Computed values

compound & case & functional & remark & ΔG_ads (harmonic approximation, 200 °C, 10 Pa) [eV] & ΔG_ads (harmonic approximation, 300 °C, 10 Pa) [eV] & ΔG_ads (harmonic approximation, 400 °C, 10 Pa) [eV] \\
\hline
Al(dmap)I2 adsorbed on Al/Ni-terminated NiAl(110) & dmap: 1-dimethylamino-2-propoxide & optB88-vdW//rev-vdW-DF2 & the same calculation in rev-vdW-DF2 missed its lab check on binding energies; a bond is so stretched that an adsorbate may be little more than its pieces; some starts fell apart, so it may be short-lived & -0.28 & 0.03 & 0.32 \\